1. scheelite-type LaAsO4: r2SCAN meta-GGA formation enthalpy -2.60 eV/atom; vs measured: LaAsO4 (P21/c): formation enthalpy = -1556.9 kJ/mol (298 K)
2. hexagonal InGaO3: HSE06 hybrid DFT calculated minimum direct band gap 3.58 eV; vs measured: InGaO3 (β-Ga2O3 type, C2/m): band gap = 3.3 eV (approximate)
3. Pb2MgWO6 in R-3: HSE06 hybrid DFT calculated minimum direct band gap 3.98 eV
4. SiSeS in Ima2, no. 46: HSE06 hybrid DFT cell volume per atom 34.2 Å³/atom